DFT results

r2SCAN ΔSCF on r2SCAN+rVV10 geometries predicts that an N atom (in C4H12HfN2; bonded to 2 C and Hf) of the adsorbed product of the step O-H* + O-Hf(NMe2)3* → (O)2Hf(NMe2)2* + HNMe2 (earlier: Hf(NMe2)4 binds at O-H and loses NMe2 as HNMe2) on hydroxylated (001) face of monoclinic-phase HfO2 bearing 7.6 bridging OH groups per square nanometer (at a coverage of 0.95/nm²) (remark: not checked against measurements; the product may have lower forms) has a ΔE_B(N 1s) vs. N bonded to 2 C and 1 Hf in Hf(NMe2)4(g) of -0.05 eV, an initial-state contribution to ΔCEBE(N 1s) w.r.t. N bonded to 2 C and Hf in an isolated Hf(NMe2)4 molecule of 0.76 eV and an electronic relaxation contribution to the nitrogen 1s core-electron binding energy shift relative to N bound to 2 C and Hf in gas-phase Hf[N(CH3)2]4 of -0.81 eV.
PBEsol ΔSCF on r2SCAN+rVV10 geometries predicts that an N atom (bonded to 2 C and P; one of 3 alike) of intact adsorbed P(NMe2)3 on uncovered (111) face of copper (at a coverage of 1.14/nm²) (remark: not checked against measurements; the hole is probably overscreened in this small cell) has a core-level N 1s binding-energy shift (relative to N bonded to 2 C and P in gaseous P(NMe2)3, after adding the adsorbate-free surface's work function) of 0.29 eV.